Computed values

crystal; symmetry; case; functional; WF [eV]
(101)-oriented orthorhombic ScNiCu2 surface; #59; no spin; r2SCAN meta-GGA; 3.2
(001)-oriented tetragonal SrZrVGeO surface; #129; -; r2SCAN meta-GGA; 3.1
(201)-oriented monoclinic Mo3Ga3Si2As surface; #5; -; r2SCAN+rVV10; 4.6
(20-21)-oriented hexagonal Mg2Zn surface; #194; -; r2SCAN meta-GGA; 3.6
NaLu2Se3; P63/mmc; (0001) surface; r2SCAN meta-GGA; 1.5
(103)-oriented tetragonal TbIr2Si2 surface; #129; -; r2SCAN meta-GGA; 4.3
(211)-oriented B2 YRh surface; -; -; r2SCAN meta-GGA; 3.2
(10-1)-oriented monoclinic AgCuO2 surface; #12; -; r2SCAN meta-GGA; 5.6
(221)-oriented tetragonal Nb4CoGa surface; #124; no spin; r2SCAN meta-GGA; 4.1
(120)-oriented tetragonal Pt8GaAs surface; #83; -; r2SCAN+rVV10; 5.3
(20-1)-oriented monoclinic Cu2Te3 surface; #12; -; rev-vdW-DF2; 4.8
Ti3Al; I4/mmm; (100) surface; r2SCAN meta-GGA; 3.9
(201)-oriented L10 TaIr surface; -; -; r2SCAN meta-GGA; 4.6
(133)-oriented orthorhombic Ti3AlSi5 surface; #63; -; r2SCAN meta-GGA; 4.3
(10-14)-oriented rhombohedral Sc2PS surface; #166; -; r2SCAN meta-GGA; 3.2
(130)-oriented monoclinic BaCuSi surface; #12; -; r2SCAN meta-GGA; 2.9
MoRe2B; Cmcm; (021) surface; DFT (PBEsol); 4.8
(130)-oriented orthorhombic Cu3O4 surface; #65; -; r2SCAN+U+rVV10; 7.0
(401)-oriented orthorhombic Cu3Sb2Te3 surface; #59; -; r2SCAN meta-GGA; 4.9
(10-10)-oriented chromium germanium carbide MAX phase surface; -; -; r2SCAN meta-GGA; 4.4
Ba2Zr6N9; P-31m; (0001) surface; r2SCAN meta-GGA; 2.6
(105)-oriented tetragonal LaNi2Si2 surface; #139; no spin; r2SCAN meta-GGA; 3.5
(112)-oriented tetragonal Ni6RuZn surface; #123; -; r2SCAN meta-GGA; 4.9
(0001)-oriented rhombohedral LaScHf2N4 surface; #166; -; r2SCAN meta-GGA; 3.1
W3MoGe; P4/nmm; (001) surface; r2SCAN meta-GGA; 4.5
(001)-oriented orthorhombic Y3GaS2 surface; #71; -; r2SCAN meta-GGA; 3.3
Zr6ON2; Pnnm; (013) surface; r2SCAN meta-GGA; 3.4
(100)-oriented monoclinic Cu9O10 surface; #12; -; r2SCAN+U+rVV10; 6.6
(116)-oriented tetragonal ThZrBi surface; #139; -; DFT (PBEsol); 3.3
Ge3Te5; P-3m1; (10-10) surface; r2SCAN meta-GGA; 5.0
(0001)-oriented rhombohedral EuZr3C2N2 surface; #166; -; r2SCAN meta-GGA; 2.4
(112)-oriented CrB-type HfAl surface; -; -; r2SCAN meta-GGA; 4.0